Computed values

A substitutional Mg dopant paired with a substitutional B dopant in diamond (C) (net charge +1, S = 1 spin state, roughly trigonal (C_3v)) was studied in r²SCAN on HSE06 geometries (remark: such values missed their lab check; not corrected for spin contamination), where its spin-spin contribution to the zero-field splitting D equals 2241 MHz and its absolute value of the rhombic ZFS parameter E (spin-spin part) equals 0.00 MHz.